Crystal, Space group, System, Theory, Remark, Result
Ba2Ni2Zn, R-3m, -, r2SCAN+rVV10, -, calculated layer band gap 0.00 eV
Y2.25La0.75Ru, Pnma, random alloy, r²SCAN, "The cell didn't keep the structure that is given, since the atoms of one kind of site moved 0.22 Å together, so its values are those of a distorted form", volume 28.1 Å³/atom